Calculated properties

Task: estimate the r2SCAN ΔSCF on HSE06 geometries result for a Si atom (bonded to 3 O at 1.64 to 1.65 Å and 1 Si at 2.48 Å; 1.4 Å from the defect's centre; 5.4 Å into the amorphous SiO2 from the interface at the C face (000-1) of 4H-SiC) at an O vacancy (charge 0; 4.3 Å into the amorphous SiO2 from the interface at the C face (000-1) of 4H-SiC) in a stack of nitrided SiO2 on the polar faces of 4H-SiC (remark: atoms' shifts narrowly missed their lab check; one small model of the interface; the frozen core made Si's shifts 12% too large in test molecules; includes this model's interface dipole).
Answer: core-level Si 2p binding-energy shift (relative to the mean line inside the 4H-SiC without the defect) 2.08 eV

Q: What does DD-PBE0 on HSE06 geometries give for technetium at the zirconium position in monoclinic zirconium(IV) oxide in P2₁/c (charge -1, spin 1, about C1 symmetry, nucleus: O with 1 Tc at 2.00 Å and 2 Zr at 2.06 to 2.10 Å, 2.0 Å from the atom with the most spin)?
A: The isotropic ¹⁷O hyperfine coupling a is -1.20 MHz, the axial ¹⁷O hyperfine coupling b (A∥ = a + 2b) is -3.22 MHz, the quadrupole coupling eQVzz/h of ¹⁷O is -2.33 MHz and the net spin on the atom (in its Voronoi cell) is 0.069 electrons.

Task: estimate the PBE0-D3(BJ)//ωB97X-D3(BJ) result for the product complex (PC) for HfF₃I + HI → HfF₂I₂ + HF (protolysis, gas phase) (singlet spin state) (remark: not checked against measurements).
Answer: enthalpy at 298 K relative to the separated reactants 1.4 kJ/mol

Q: What does rev-vdW-DF2 with HSE06 band edges give for Ta on La's site in rhombohedral LaAlO3 in R-3c (with the pure elements as reservoirs) (remark: not checked against measurements)?
A: The formation energy with Fermi level in mid gap is 4.52 eV and the most stable charge with Fermi level in mid gap is 2 e.

Q: What does GGA-PBEsol give for (Nd, Al) co-substituted perovskite SrTiO₃ (3 Nd on Sr sites and 3 Al on Ti sites per 8 formula units) (single SQS, zero stress, space group P1) (remark: not checked against measurements)?
A: The lowest zone-center optical phonon (40-atom cell, no LO-TO splitting) is 52 cm-1 and the highest zone-center optical phonon (40-atom cell, no LO-TO splitting) is 805 cm-1.

Q: What does GGA-PBEsol give for the band of the O-H stretch of weakly hydrogen-bonded OH bonded to Si (one mode per cell) at the reacting site before the step O-Ru(EtCp)* + N2H4 → O-Ru(NHNH2)* + EtCpH (earlier: Ru(EtCp)(dmpd) binds at O-H and loses dmpd as Hdmpd; dmpd = 2,4-dimethylpentadienyl) on α-cristobalite SiO2(101) with 4.9 single silanols per nm² (1.6 nm² cell) (remark: not checked against measurements; another conformer than in r2SCAN+rVV10; rough, from few k-points)?
A: The infrared intensity (per cell, summed over both in-plane directions) is 520 km/mol.

Q: What does r2SCAN ΔSCF give for an O atom (of a hydroxyl; neighbours Ga at 1.86 Å (which has 4 O), In at 2.21 Å (6 O); H at 1.027 Å; 1.03 Å from the defect) at interstitial H (charge -1; as a hydroxyl; nearest metals Ga at 2.3 Å, Zn at 2.6 Å, In at 2.7 Å, Ga at 2.7 Å and Ga at 3.0 Å) in a-InGaZnO (In:Ga:Zn = 3:2:1) (remark: a learned potential made the glass; it may ionize in a larger cell; metals trap two of the electrons, and in HSE06 such forms are almost never as stable as charge +1; without the cell's charged background, about 0.2 eV higher per unit of positive charge)?
A: The core-level O 1s binding-energy shift (relative to its element's mean in the defect-free film) is 1.10 eV.

Task: estimate the r2SCAN+rVV10 result for the band of the rock of CH3 bonded to C (mixed with the symmetric Mo-N stretch of N bonded to C and Mo; the highest in wavenumber of 5 such; one mode per cell) at the reacting site after the step Si-H* + Mo(NtBu)2(NMe2)2 → Si-Mo(NtBu)2(NMe2)* + HNMe2 on Si(100)-(2×1)-H phase with all dimers doubly occupied as H–Si–Si–H (simulation cell of 1.2 nm²) (remark: the product may have lower forms).
Answer: share of the named motion in the band 53 %

Q: What does r2SCAN on r2SCAN+rVV10 geometries give for a surface Ti atom (bonded to H and 9 Ti, and to O of the adsorbate; 0.1 Å above the adsorbate-free surface's top heavy atom) beside the adsorbed product of the step H2O → OH* + H* (H2O dissociates at a bond to H) on bare Ti(0001) (coverage 0.84 per nm²) (remark: the product may have lower forms)?
A: The Bader charge of Ti (ground state) is 0.32 e and the Bader charge of Ti (with the core hole, counting its charge) is -0.27 e.

Task: estimate the G0W0@ωB97X-D3(BJ)//ωB97X-D3(BJ) result for gaseous Te(OiPr)2 (name: diisopropoxotellurium) (remark: not checked against measurements).
Answer: binding energy of occupied level 2 (counted from the highest, with levels of like energy grouped) 10.2 eV, binding energy of occupied level 3 (counted from the highest, with levels of like energy grouped) 10.3 eV, binding energy of occupied level 4 (counted from the highest, with levels of like energy grouped) 11.4 eV, binding energy of occupied level 5 (counted from the highest, with levels of like energy grouped) 12.8 eV, binding energy of occupied level 6 (counted from the highest, with levels of like energy grouped) 13.3 eV and binding energy of occupied level 7 (counted from the highest, with levels of like energy grouped) 13.8 eV

Task: estimate the harmonic transition-state theory on r2SCAN+rVV10//rev-vdW-DF2 result for the reaction cyclo[C(CC)CHCHCHCH]* → CHCHCHCHCCC* on Mo(110) precovered with 10.7 O per nm² (A = 1.12 nm²) (remark: the same calculation in rev-vdW-DF2 missed its lab check on clean surfaces' barriers; the layer rearranges into a higher form than its reference, and a lower one may exist; the layer has a lower arrangement that the search missed; the barrier may be far too high, as the path may not begin at the reactant's lowest pose).
Answer: log10 of the forward rate constant in s⁻¹ (200 °C) -1.9, log10 of the forward rate constant in s⁻¹ (300 °C) 0.7, log10 of the forward rate constant in s⁻¹ (400 °C) 2.6 and log10 of the backward rate constant in s⁻¹ (300 °C) 4.4

Task: estimate the ωB97M-V/SMD//B3LYP-D4 result for the aqueous cleavage of the Sn-O bond of Sn(CH3)(OH)2-OSn(OH)2CH3 (a cluster model of a tin-oxo resist) by Cl⁻ (3 additional explicit H₂O, etchant at 1 mol L⁻¹, path starting with binding of the new group at the metal center) (remark: this method missed its lab check; the metal has fewer neighbors than in many solids, so may react far more easily than its film; the metal may hold too few waters; ωB97M-V's barriers on metals are below measured ones; forms with a further bridge, which can be much lower, were left out).
Answer: Gibbs energy barrier at 25 °C (largest rise from the reactants or any minimum reached first) 25.9 kJ/mol and log10 of the Eyring rate per bond in s⁻¹ (25 °C, 1 mol/L of etchant) 8.3

Task: estimate the BEEF-vdW on rev-vdW-DF2 geometries result for an ordered monolayer of the carboxylic acid C11H5F17O2 (R-COOH → RCOO* + H*, R = 1H,1H,2H,2H-perfluorodecyl, H* on a surface anion) on clean hexagonal La₂O₃(0001) slab (surface density 2.49 molecules per nm², 1 in each cell) (remark: this kind of calculation missed its lab check; such changes were mostly too negative; includes a rearrangement of the surface).
Answer: change in work function on coating (the step in the vacuum level, with no band bending) 0.52 eV

Q: What does r²SCAN give for an O atom (bonded to 2 Ga and 1 Zn; 3.45 Å from the defect) at an O vacancy (charge 0; the missing O was bonded to 3 Ga; nearest metals Ga at 1.6 Å, Ga at 1.7 Å, Ga at 2.4 Å, Zn at 3.0 Å and Zn at 3.4 Å) in amorphous ternary oxide containing gallium and zinc in a mole ratio of 1 to 1 (remark: not checked against measurements; a learned potential made the glass; with the core hole its sign may differ)?
A: The initial-state O 1s binding-energy shift (relative to its element's mean in the defect-free film) is -0.03 eV and the initial-state O 1s binding-energy shift (relative to the same atom without the defect) is 0.05 eV.

Task: estimate the HSE result for interstitial O near the interface of orthorhombic Hf0.5Zr0.5O2(100) on amorphous SiO2 (0.4 Å into the orthorhombic Hf0.5Zr0.5O2 from interface 1, bonded to 1 Hf + 2 O at charge +2, bonded to 1 Hf + 1 Si + 1 Zr at charge -2) (remark: one site in one model; the defect moves or rebonds away from this site; its depth differs with its charge; this method missed its lab check).
Answer: transition level above valence band of orthorhombic Hf0.5Zr0.5O2 (+1/0) 1.40 eV, transition level below conduction band of orthorhombic Hf0.5Zr0.5O2 (+1/0) 4.17 eV, transition level above valence band of amorphous SiO2 (+1/0) 1.97 eV and transition level below conduction band of amorphous SiO2 (+1/0) 5.50 eV

Q: What does r²SCAN give for monoclinic P21/c Hf₀.₅Zr₀.₅O₂ co-doped with La (9.38%) and P (9.38%) on the cation sublattice (zero external stress, random alloy modelled by one Hf₁₃Zr₁₃La₃P₃O₆₄ SQS)?
A: The mean static permittivity (at fixed strain) is 22.6, the lowest principal static permittivity (at fixed strain) is 18.6, the middle principal static permittivity (at fixed strain) is 21.9 and the highest principal static permittivity (at fixed strain) is 27.3.

Q: What does RPBE//rev-vdW-DF2 give for Ir(acac)(CO)₂* → Ir(CH₃C(O)CC(CH₃)O)(CO)₂* + H* on Ir(111) with 5.0 preadsorbed C₂H₅ per nm² (1.61 nm² cell, acac: acetylacetonate) (remark: the barrier may be too low, as DFT didn't follow the whole path; DFT didn't follow the whole path; the reactant is unbound in this method, so this means little)?
A: The activation barrier from the adsorbed reactant is 1.87 eV.

Task: estimate the RPBE on r2SCAN geometries result for interstitial niobium diffusion in NiSi₂ (nickel disilicide) in Fm3̄m (remark: not checked against measurements; a lower path may be missing).
Answer: migration barrier (in all three dimensions) 4.85 eV and solution energy at the highest saddle (against bulk Nb) 4.77 eV

Task: estimate the DD-r2SCAN result for scandium at the hafnium position in HfZrO₄ (hafnium zirconate) in Pc (total spin moment of 2 μB in the +1 charge state and 1 μB in the 0 charge state) (remark: the same atoms are lower as another defect; the host also self-traps holes; such values missed their lab check).
Answer: vertical photoionization energy (hole release from charge +1) 2.24 eV

Task: estimate the DFT-LDA result for Al₀.₆₇Sc₀.₃₃N, layered hexagonal, buckling suppressed by constraint, cation-site dopants Ca (4.17%) and Hf (4.17%) (zero external stress, random alloy modelled by one Al₂₈Sc₁₆Hf₂Ca₂N₄₈ SQS) (remark: not checked against measurements).
Answer: lattice constant a 3.456 Å and lattice constant c 4.277 Å

Task: estimate the binary-encounter-Bethe (BEB) theory on G0W0 levels//ωB97X-D3(BJ) result for gaseous MoCl2Br (name: bromodichloromolybdenum) (remark: not checked against measurements).
Answer: electron-impact ionization rate coefficient (Maxwellian electrons, kT = 2 eV) 4.6e-16 m³/s, electron-impact ionization rate coefficient (Maxwellian electrons, kT = 3 eV) 3.8e-15 m³/s, electron-impact ionization rate coefficient (Maxwellian electrons, kT = 5 eV) 2.5e-14 m³/s and electron-impact ionization rate coefficient (Maxwellian electrons, kT = 10 eV) 1.2e-13 m³/s

Task: estimate the ωB97M-V/SMD//B3LYP-D4 result for the aqueous SiF₃-OSi(OH)₃ + F⁻ reaction (Si–O cleavage, SiO₂ cluster model) (no added explicit water, 1 mol L⁻¹ etchant, associative reaction path) (remark: this method missed its lab check; no saddle was found, so a constrained structure stands in for it; with so few waters the separated reactants lie too high, so the etchant seems too reactive).
Answer: electronic energy of the second transition state relative to the separated reactants (Si-O breaks) -0.6 kJ/mol

Task: estimate the r²SCAN result for RuSi (ruthenium monosilicide) in Pm3̄m (stretched along [100] with all other stress components relaxed to a constant 4 GPa hydrostatic pressure, stress and strain in excess of their hydrostatic values).
Answer: true tensile stress (at 1% tensile strain) 4.85 GPa, true tensile stress (at 2.5% tensile strain) 11.5 GPa, true tensile stress (at 5% tensile strain) 21.4 GPa and true tensile stress (at 7.5% tensile strain) 27.7 GPa

Q: What does PBEsol on r2SCAN geometries give for a single interstitial Ir atom in a-GeS₂ (mean of per-cell minimum-energy sites) (remark: not checked against measurements; a learned potential made the glass; the guest binds to a flaw of the glass in some cells)?
A: The transition level above valence band (+1/0) is 0.35 eV and the transition level above valence band (0/-1) is 0.49 eV.